Simulation summary

PBEsol predicts that intermetallic Rh₂Pt₅ in C2/m has a computed band gap of 0.00 eV.